NaAlUO5 [C2/c] by DFT-r2SCAN → nearest neighbours (Al–O) 1.76 Å, nearest neighbours (U–O) 2.05 Å, nearest neighbours (Na–O) 2.32 Å
AgCu$_7$ [P4/mmm] by DFT-r2SCAN → nearest neighbours (Cu–Cu) 2.52 Å, nearest neighbours (Cu–Ag) 2.59 Å
ZrPoO [P4/nmm] by r2SCAN+rVV10 → nearest neighbours (Zr–O) 2.19 Å, nearest neighbours (Zr–Po) 3.16 Å
K2CrI4 [I4/mmm] by r2SCAN+U+rVV10 → nearest neighbours (Cr–I) 2.82 Å, nearest neighbours (K–I) 3.45 Å
TiIn$_2$CsCl$_6$ [C2/m] by r2SCAN+U+rVV10 → nearest neighbours (Ti–Cl) 2.39 Å, nearest neighbours (In–Cl) 2.93 Å, nearest neighbours (Cs–Cl) 3.38 Å
Ag2Zn5Ga4 [C2/m] by DFT-r2SCAN → nearest neighbours (Zn–Zn) 2.59 Å, nearest neighbours (Ag–Zn) 2.60 Å, nearest neighbours (Zn–Ga) 2.66 Å
GdNi9In2 [P4/mbm] by DFT-r2SCAN → nearest neighbours (Ni–Ni) 2.36 Å, nearest neighbours (Ni–In) 2.60 Å, nearest neighbours (Gd–Ni) 3.00 Å
Co$_2$Sc$_3$ [P$\bar{3}$m1] by DFT-r2SCAN → nearest neighbours (Sc–Co) 2.62 Å
MnTiGe$_2$ [Pbam] by DFT-r2SCAN → nearest neighbours (Ge–Ge) 2.42 Å, nearest neighbours (Mn–Ge) 2.42 Å, nearest neighbours (Ti–Ge) 2.64 Å
VCsSbI$_6$ [P312] by r2SCAN+U+rVV10 → nearest neighbours (V–I) 2.87 Å, nearest neighbours (Sb–I) 3.02 Å, nearest neighbours (Cs–I) 3.77 Å
Zr4InBi2 [I-42d] by DFT-r2SCAN → nearest neighbours (Zr–In) 2.94 Å, nearest neighbours (Zr–Bi) 2.97 Å
C$_8$H$_8$BrN$_3$O$_2$S [P$\bar{1}$] by r2SCAN+rVV10 → nearest neighbours (H–O) 0.99 Å, nearest neighbours (H–N) 1.01 Å, nearest neighbours (C–H) 1.08 Å, nearest neighbours (C–O) 1.23 Å, nearest neighbours (C–N) 1.33 Å, nearest neighbours (C–C) 1.38 Å
SnZrSrBaO$_6$ [F$\bar{4}$3m] by DFT-r2SCAN → nearest neighbours (Sn–O) 2.05 Å, nearest neighbours (Zr–O) 2.08 Å, nearest neighbours (Ba–O) 2.92 Å, nearest neighbours (Sr–O) 2.92 Å
LiCa2Rh2 [Immm] by DFT-r2SCAN → nearest neighbours (Rh–Rh) 2.56 Å, nearest neighbours (Li–Rh) 2.59 Å, nearest neighbours (Ca–Rh) 3.02 Å
Fe$_4$Sc$_3$P$_4$ [Immm] by DFT-r2SCAN → nearest neighbours (Fe–P) 2.31 Å, nearest neighbours (Sc–P) 2.65 Å
Sn$_4$Pd$_2$EuNa [Amm2] by DFT-r2SCAN → nearest neighbours (Pd–Sn) 2.76 Å, nearest neighbours (Na–Pd) 3.04 Å, nearest neighbours (Eu–Pd) 3.08 Å
In$_{21}$Pd$_{10}$Th$_4$ [C2/m] by DFT-r2SCAN → nearest neighbours (Pd–In) 2.67 Å, nearest neighbours (Th–In) 3.22 Å
CuPt$_4$La$_2$Sb$_3$ [P$\bar{4}$m2] by DFT-r2SCAN → nearest neighbours (Pt–Sb) 2.58 Å, nearest neighbours (Pt–Cu) 2.59 Å, nearest neighbours (La–Pt) 3.45 Å
PtPd$_3$Ba$_3$ [C2/m] by DFT-r2SCAN → nearest neighbours (Pd–Pd) 2.63 Å, nearest neighbours (Pd–Pt) 2.69 Å, nearest neighbours (Ba–Pd) 3.10 Å
AgMgHg2F8 [P-1] by DFT-r2SCAN → nearest neighbours (Mg–F) 1.97 Å, nearest neighbours (Ag–F) 2.09 Å, nearest neighbours (Hg–F) 2.25 Å
Ag$_4$Hf$_3$ [I4/mmm] by DFT-r2SCAN → nearest neighbours (Ag–Ag) 2.85 Å, nearest neighbours (Hf–Ag) 2.90 Å
AlNb$_3$As$_6$O$_{24}$ [R3] by DFT-r2SCAN → nearest neighbours (As–O) 1.64 Å, nearest neighbours (Al–O) 1.89 Å, nearest neighbours (Nb–O) 1.94 Å
Bi$_3$Sr$_5$Ba$_2$P$_2$ [I4/mmm] by r2SCAN+rVV10 → nearest neighbours (Sr–P) 2.84 Å, nearest neighbours (Ba–P) 3.12 Å, nearest neighbours (Ba–Bi) 3.57 Å, nearest neighbours (Sr–Bi) 3.63 Å
RbMnZrS3 [Cmcm] by DFT-r2SCAN → nearest neighbours (Mn–S) 2.33 Å, nearest neighbours (Zr–S) 2.63 Å, nearest neighbours (Rb–S) 3.33 Å